DFT results

Within HSE06, a Mg_{Ge} center in hexagonal GeO2 (charge -1, spin 1/2, about C2 symmetry, nucleus: Ge with 4 O at 1.73 to 1.74 Å, 4.43 Å from the atom with the most spin, mean of 2 alike) is found to have a quadrupole coupling eQVzz/h of ⁷³Ge of 9.21 MHz, a field-gradient asymmetry η of 0.71 and a net spin on the atom (in its Voronoi cell) of 0.000 electrons.